Computed values

Calculations on IrFe3 [Pmmn] with DFT (r2SCAN) (remark: doubtful: it relaxed to a cell whose proportions differ from the given one's by over 8%) yield a net moment of 2.37 μB per atom.